hexagonal gallium(III) nitride, Mg dopant on a Ga site complexed with a S dopant on a N site, in its lowest form at each charge / DD-r2SCAN (remark: not checked against measurements) / V_rel (q = 0): 14.1 Å³ / formation energy sensitivity to equibiaxial tensile strain in the (001) plane for the defect with charge 0, ∂E_form/∂ε: -323 meV/% / strain derivative of the defect formation energy under uniaxial tension along [100], charge state 0: -109 meV/%
zinc-blende ZnTe, vacancy on the Zn sublattice, in its lowest form at each charge / HSEsol (remark: the spin is unsure; not checked against measurements) / V_rel (q = 0): -2.7 Å³ / (dE_f/dε_∥)_min over orientations, (001) biaxial strain, tension positive, q = 0: -23 meV/% / biaxial strain coefficient of the defect formation energy ((001) plane, tensile positive), highest value over all orientations, charge state 0: 70 meV/% / dE_f/dε for uniaxial stress ∥ [110] (ε > 0 in tension, q = 0, min. over orientations): -11 meV/% / rate of change of the formation energy with uniaxial-stress tensile strain along [110], q = 0, highest value over orientations: 64 meV/%
MgO (space group Fm-3m), N on O's site next to Sc on Mg's site, in its lowest form at each charge / DD-r2SCAN (remark: the pair may not be bound; not checked against measurements) / relaxation volume in charge state +2 with the Fermi level at the valence band maximum: 11.0 Å³ / trace of the relaxation volume tensor for q = +2, E_F at the CBM: 31.8 Å³
alpha-quartz germanium oxide, Al dopant on a Ge site complexed with a F dopant on an O site, in its lowest form at each charge / HSEsol (remark: not checked against measurements) / relaxation volume in charge state +1 with the Fermi level at the valence band maximum: 0.7 Å³ / trace of the relaxation volume tensor for q = +1, E_F at the CBM: 7.8 Å³
β-trisilicon tetranitride, Hf dopant on a Si site complexed with a P dopant on a Si site, in its lowest form at each charge / HSE06 hybrid DFT (remark: not checked against measurements) / relaxation volume in charge state -3 with the Fermi level at the valence band maximum: 14.8 Å³ / trace of the relaxation volume tensor for q = -3, E_F at the CBM: 8.2 Å³ / biaxial strain coefficient of the formation energy ((001) plane, tensile strain positive) in charge state -3, Fermi energy at the valence-band maximum: -529 meV/% / dE_f/dε for uniaxial stress ∥ [100] (ε > 0 in tension, q = -3, E_F = E_VBM, min. over orientations): -232 meV/% / maximum strain derivative of the defect formation energy over orientations, uniaxial tension along [100], charge state -3, Fermi level at the VBM: -71 meV/%
cubic gallium(III) arsenide, Cl interstitial, in the lowest form on its migration path / HSE06 hybrid DFT (remark: the same calculation in r2SCAN missed its lab check) / relaxation volume in charge state -1 with the Fermi level at the valence band maximum: 25.5 Å³ / trace of the relaxation volume tensor for q = -1, E_F at the CBM: 6.8 Å³
rock-salt TaC (space group Fm-3m), Nb on Ta's site next to a vacancy of Ta, in the lowest form on its migration path / RPBE (remark: a rival form or path lies close; not checked against measurements) / V_rel: -2.4 Å³
rhombohedral lanthanum aluminum oxide, Ca dopant on a La site complexed with a N dopant on an O site, in its lowest form at each charge / HSE06 hybrid DFT (remark: rough, as the host's stress is far from linear; depends on the cell's size; not checked against measurements) / relaxation volume in charge state +3 with the Fermi level at the valence band maximum: 9.7 Å³ / trace of the relaxation volume tensor for q = +3, E_F at the CBM: 5.3 Å³
monoclinic ZrO2 (space group P21/c), Mg on Zr's site next to Sc on Zr's site, in its lowest form at each charge / HSE06 hybrid DFT (remark: the pair may not be bound; not checked against measurements) / relaxation volume in charge state -3 with the Fermi level at the valence band maximum: 1.1 Å³ / trace of the relaxation volume tensor for q = -3, E_F at the CBM: 2.9 Å³ / biaxial strain coefficient of the formation energy ((001) plane, tensile strain positive) in charge state -3, Fermi energy at the valence-band maximum: -126 meV/% / ∂E_form/∂ε for [100] uniaxial loading with free lateral relaxation, tensile strain positive, charge -3, Fermi energy at the VBM: -114 meV/%
elemental silver (space group Fm-3m, no. 225), N trapped at a vacancy, N next to 5 Ag / r2SCAN meta-GGA (remark: rough, from a coarse k-mesh) / V_rel: 0.1 Å³
diamond (carbon), substitutional Ge impurity complexed with a substitutional N impurity, in its lowest form at each charge / DD-r2SCAN / relaxation volume in charge state -1 with the Fermi level at the valence band maximum: 12.9 Å³ / trace of the relaxation volume tensor for q = -1, E_F at the CBM: 12.0 Å³ / min. slope of formation energy vs. (001) biaxial tensile strain across orientational variants of the defect, q = -1, E_F = VBM: -790 meV/% / upper bound over defect orientations of the formation energy change per unit tensile biaxial strain in the (001) plane, charge -1, Fermi level at VBM: -438 meV/% / dE_f/dε for uniaxial stress ∥ [110] (ε > 0 in tension, q = -1, E_F = E_VBM, min. over orientations): -524 meV/% / maximum strain derivative of the defect formation energy over orientations, uniaxial tension along [110], charge state -1, Fermi level at the VBM: -182 meV/%
ZB indium(III) phosphide, Pt dopant on an In site, in its lowest form at each charge / HSE06 hybrid DFT (remark: the spin is unsure) / relaxation volume in charge state +1 with the Fermi level at the valence band maximum: -12.8 Å³ / trace of the relaxation volume tensor for q = +1, E_F at the CBM: 1.4 Å³ / min. slope of formation energy vs. (001) biaxial tensile strain across orientational variants of the defect, q = +1, E_F = VBM: -15 meV/% / upper bound over defect orientations of the formation energy change per unit tensile biaxial strain in the (001) plane, charge +1, Fermi level at VBM: 85 meV/% / dE_f/dε for uniaxial stress ∥ [110] (ε > 0 in tension, q = +1, E_F = E_VBM, min. over orientations): -7 meV/% / maximum strain derivative of the defect formation energy over orientations, uniaxial tension along [110], charge state +1, Fermi level at the VBM: 42 meV/%